Simulation summary

DFT (PBEsol) run on hydroxylated α-cristobalite SiO₂(101) (single silanols, 4.9 OH/nm²), band of the Si-O stretch of OH bonded to Si (mixed with the motion of the slab's own bonds; bend of OH bonded to Si; the highest in wavenumber of 3 such; one mode per cell) at the reacting site after the step O-H* + Si(nPr)(OMe)3 → O-Si(nPr)(OMe)2* + MeOH, cell covering 1.6 square nanometres (remark: not checked against measurements; the product may have lower forms; rough, from few k-points) finished: integrated IR absorption intensity per cell, summed over both in-plane polarisations = 42 km/mol
rev-vdW-DF2 run on Si(001)-(2×1):H surface, band of the antisymmetric stretch of H bonded to Ge and Si (one mode per cell) at the reacting site after the step H* + H* → H2(g) (with both atoms from the first of two neighbouring top atoms that aren't dimerised (SiH-H and GeH-H); each site atom also has an outer H), cell covering 2.4 square nanometres (remark: not checked against measurements; the product may have lower forms) finished: per-cell infrared absorption intensity for light polarized normal to the surface = 6.4 km/mol